KSeH (space group No. 11) by r2SCAN + spin-orbit coupling -> valence-band spin-splitting energy 0.00 meV, linear-in-k valence-band spin-splitting parameter 0.00 eV Å, SOC-induced conduction-band spin splitting 0.00 meV, conduction-band spin-splitting constant α 0.00 eV Å
C14H14CdO8 (space group No. 2) by r2SCAN + spin-orbit coupling -> valence-band spin-splitting energy 0.00 meV, linear-in-k valence-band spin-splitting parameter 0.00 eV Å, SOC-induced conduction-band spin splitting 0.00 meV, conduction-band spin-splitting constant α 0.00 eV Å
CoMn5 (space group No. 123) by r2SCAN -> wavelength of the dip in reflectivity 560 nm, reflectivity at the dip 45 %
Ga3Pt4TiSr2 (space group No. 115) by r2SCAN -> absolute value of the spin moment μ_S at the Ti site (SOC included) 0.19 Bohr magnetons
MnNa6O4 (space group No. 186) by r2SCAN+U -> Weiss temperature -2.1 K
Ga2InTlBr8 (space group No. 119) by r2SCAN+rVV10 -> average atomic basin volume of thallium from Bader analysis 30.3 Å³, average atomic basin volume of indium from Bader analysis 29.0 Å³, average atomic basin volume of gallium from Bader analysis 12.8 Å³, average atomic basin volume of bromine from Bader analysis 40.8 Å³
SnGa3Pd12 (space group No. 123) by r2SCAN -> N(E_F) with SOC 0.71 per eV per atom
PaCsI6 (space group No. 166) by r2SCAN+rVV10 -> mean energy of the filled iodine 5p states measured from the valence band edge -1.72 eV
TiMnCaSrO6 (space group No. 28) by r2SCAN+U -> magnitude of the Ca quadrupole coupling constant 1.64 MHz, highest Ca NQR frequency 0.347 MHz, electric field gradient V_zz at Mn -4.45 ×10²¹ V/m², asymmetry parameter of the electric field gradient at Mn 0.04, magnitude of the Mn quadrupole coupling constant 35.5 MHz, highest Mn NQR frequency 10.6 MHz
C6H16N2O7P2Zn (space group No. 2) by r2SCAN+rVV10 -> formation energy -0.8 eV atom⁻¹
In5Rh2Sc4 (space group No. 10) by r2SCAN -> Sc–Rh nearest-neighbor distance 2.60 Å, Rh–In nearest-neighbor distance 2.84 Å, d_NN(In–In) 2.99 Å
Pt2NiSc2 (space group No. 71) by r2SCAN -> interband imaginary permittivity ε″ at 0.5 eV 52, interband imaginary permittivity ε″ at 0.75 eV 29, interband imaginary permittivity ε″ at 1 eV 24, interband imaginary permittivity ε″ at 1.25 eV 31, interband imaginary permittivity ε″ at 1.5 eV 28, interband imaginary permittivity ε″ at 2 eV 21
In2Bi (space group Fmmm) by r2SCAN+rVV10 -> d_NN(In–In) 3.24 Å, In–Bi nearest-neighbor distance 3.36 Å
TiBeRbS3 (space group No. 63) by r2SCAN -> local magnetic moment on Ti 0.80 Bohr magnetons
bismuth orthoarsenate (BiAsO4) (space group No. 31) by r2SCAN -> hole eff. mass (b direction) 0.71 mₑ, m*_h,a 0.72 mₑ, hole mass parallel to the c-axis 1.8 mₑ
dirhodium trisulfide (Rh2S3) (space group No. 167) by r2SCAN -> mean net atomic charge of Rh from Bader analysis 0.62 e, mean net atomic charge of S from Bader analysis -0.41 e
AuCu3-type UGe3 by r2SCAN -> interband imaginary permittivity ε″ at 0.5 eV 93, interband imaginary permittivity ε″ at 0.75 eV 51, interband imaginary permittivity ε″ at 1 eV 42, interband imaginary permittivity ε″ at 1.25 eV 40, interband imaginary permittivity ε″ at 1.5 eV 28, interband imaginary permittivity ε″ at 2 eV 30
C14H16N2S (space group No. 2) by r2SCAN+rVV10 -> formation energy 0.0 eV atom⁻¹
Al2Pd8Ge (space group No. 12) by r2SCAN -> mean net atomic charge of Pd from Bader analysis -0.55 e, mean net atomic charge of Al from Bader analysis 1.96 e, mean net atomic charge of Ge from Bader analysis 0.49 e
Sn4InIr3Ba2 (space group No. 115) by r2SCAN -> hyperbolic spectral bandwidth Δ(ħω) 0.00 eV, mean imaginary part of the interband dielectric function from 800 to 2500 nm 31
Rb2CuV2O12P2 (space group No. 14) by r2SCAN shifted to the HSE06 gap -> E_onset (direct absorption, α = 1/μm) 4.36 eV, calculated onset energy in excess of the band gap E_g 0.21 eV, E_onset (direct absorption, α = 10/μm) 5.00 eV, direct absorption coefficient at 589 nm 0.00 per μm, ideal solar cell efficiency for a 0.5 μm thick absorber with direct absorption only 0.0 %
La2GeRuO8 (space group No. 5) by r2SCAN shifted to the HSE06 gap -> calculated onset energy in excess of the band gap E_g 0.08 eV, E_onset (direct absorption, α = 10/μm) 2.28 eV, direct absorption coefficient at 589 nm 1.1 per μm, ideal solar cell efficiency for a 0.5 μm thick absorber with direct absorption only 17.8 %
Pt2AuZn (space group P4/mmm) by r2SCAN -> N(E_F) with SOC 0.38 per eV per atom
InTeBr (space group No. 14) by r2SCAN+rVV10 -> shear modulus 8.8 GPa, modulus of elasticity 22.6 GPa, Poisson's ratio ν 0.29, ρ 5.14 g cm⁻³, hydrostatic bulk modulus 15.8 GPa, universal anisotropy 1.6